rhombohedral P2Te3 (R-3m) by DFT-HSE06 -> calculated direct band gap 0.36 eV
GaGe2As (I-42d) by r2SCAN+rVV10 -> bulk elastic modulus 68 GPa
rhombohedral Zn5Se4S (R3m) by Boltzmann equation in r2SCAN -> proportion of κ_L due to wave-like phonon tunnelling at 300 K (Boltzmann equation, r2SCAN) 1.00 %, lattice thermal conductivity anisotropy ratio κ_max/κ_min at 300 K (BTE, r2SCAN) 1.17, r2SCAN BTE phonon thermal conductivity κ_ph in the direction of poorest heat conduction at 300 K 13.37 W/(m·K), mean relative phonon linewidth at 300 K (BTE, r2SCAN) 1.30 %, Tr(κ_L)/3 at 300 K from DFT (r2SCAN) and the Boltzmann transport equation 14.89 W/(m·K), isotropically averaged lattice contribution to the thermal conductivity for a crystallite size of 20 nm at 300 K (DFT, r2SCAN) 3.04 W/(m·K)
phenacite-type Ge3N4 by r2SCAN with independent particles and HSE06's gap -> reciprocal dispersive power 35.3, polarization anisotropy of the absorption onset 0.62 eV, independent-particle electronic dielectric constant 4.34, photovoltaic efficiency limit for an absorber thickness of 500 nm 0.0 %, α at λ = 589 nm 0.00 per μm